r2SCAN+rVV10 predicts that tetragonal Mo₂CaSrO₈ (I4̄) (1/1 SL) has a mean electron effective mass of 2.71 m_e.

HSE06 hybrid DFT gives hexagonal In₂NiAg (P6̄m2) a density of states within about 0.4 eV of the Fermi level of 0.384 states/eV per atom.